DFT results

- N2O adsorbed on amorphous Al2O3 with 7.2 F per nm², coverage 0.90 per nm², intact: r2SCAN+rVV10 (remark: one small patch, and a learned potential made the glass; the surface is metastable, as it has a lower form) distortion energy of the surface on adsorption 0.15 eV, distortion energy of the adsorbate, E_dist,ads 0.03 eV, ΔE_int of the deformed adsorbate and slab -0.78 eV, dispersion component of the adsorption energy from the nonlocal correlation functional -0.13 eV, ΔZPVE upon adsorption 0.03 eV, maximum harmonic frequency of the adsorbate 2369 cm⁻¹
- Ti(OiPr)4 adsorbed on bare monoclinic HfO2(-111), molecular adsorbate, areal density 0.57 nm⁻²: r2SCAN+rVV10 distortion energy of the surface on adsorption 0.61 eV, distortion energy of the adsorbate, E_dist,ads 1.19 eV, ΔE_int of the deformed adsorbate and slab -5.74 eV, dispersion component of the adsorption energy from the nonlocal correlation functional -1.19 eV